| crystal | symmetry | method | remark | net magnetic moment μ [μB/atom] |
|---|---|---|---|---|
| triclinic Lu3 O24 Sb1 Si1 V7 | P1 | hybrid DFT (HSE06) | - | 0.00 |
| hexagonal Mg2 O3 Ti1 | P-6m2 | r²SCANh | - | 0.00 |
| Rb2SiO3 | Cmce | hybrid DFT (HSE06) | - | 0.00 |
| monoclinic Ag1 S16 Tl1 Zn14 | Cm | r²SCANh | - | 0.00 |
| trigonal Ag6 Cs1 Pd9 S2 | P-3 | DFT (r2SCAN) | the magnetic order is undecided | 0.05 |
| triclinic Au8 Ge5 P11 | P1 | DFT (r2SCAN) | - | 0.00 |
| rhombohedral Be1 Ca6 F30 Th6 | R-3 | r²SCAN+rVV10 | - | 0.00 |
| Tl2VO4(AsO4) | I-4 | r²SCAN+rVV10 | - | 0.00 |
| NiAl2SiO6 | R3 | r²SCAN+U | - | 0.00 |
| rhombohedral Pb2 Se3 Tl2 | R-3m | r²SCAN+rVV10 | - | 0.00 |
| LiMg2InS4 | P4/mmm | DFT (r2SCAN) | - | 0.00 |
| rhombohedral K1 Lu1 Te2 | R-3m | hybrid DFT (HSE06) | - | 0.00 |
| 2H-WSe2 | - | r²SCAN+rVV10 | - | 0.00 |
| monoclinic In7 Mg4 S16 Tl1 | P2/m | DFT (r2SCAN) | - | 0.00 |
| orthorhombic Ge1 O1 Zr3 | Cmcm | DFT (r2SCAN) | - | 0.00 |
| rhodonite (MnSiO3) | - | r²SCAN+U | the magnetic order is undecided | 0.20 |
| NaHf5Ti2Si7Te7 | C2/c | DFT (r2SCAN) | - | 0.00 |
| rhombohedral Cs2 O12 Te3 Zr1 | R-3m | DFT (r2SCAN) | - | 0.00 |
| monoclinic Ni1 P4 Pd1 | P21/c | r²SCAN+rVV10 | - | 0.00 |
| hexagonal Ca3 La1 N3 | P63/mmc | DFT (r2SCAN) | - | 0.00 |
| monoclinic Cs6 O1 Sn1 | C2/m | DFT (r2SCAN) | - | 0.00 |
| GdV3O6 | C2/m | DFT (r2SCAN) | - | 0.00 |
| trigonal Ir1 K12 O48 Rb6 Tm5 V12 | P-31m | DFT (r2SCAN) | 4f moments left out | 0.00 |
| cubic Ag1 Cu24 Dy4 Na3 O32 | Im-3 | r²SCAN+U | 4f moments left out | 0.00 |
| tetragonal C4 Ta5 | I4/mmm | DFT (r2SCAN) | - | 0.00 |
| cubic Be4 Cu1 Pt1 | F-43m | DFT (r2SCAN) | - | 0.00 |
| tetragonal Al2 Bi1 Se4 | P4/nnc | r²SCAN+rVV10 | - | 0.00 |
| monoclinic O2 Sr1 | C2/c | r²SCAN0 | - | 0.00 |
| cubic Hf3 Pt4 Sc1 Sn4 | P-43m | DFT (r2SCAN) | - | 0.00 |
| trigonal As4 I1 Li1 S6 | P-31m | HSE06+D3 | - | 0.00 |
| orthorhombic Al1 Ba3 H1 O4 | Pnma | r²SCAN+rVV10 | - | 0.00 |
| MgBeAl2Si2N6 | Cm | DFT (r2SCAN) | - | 0.00 |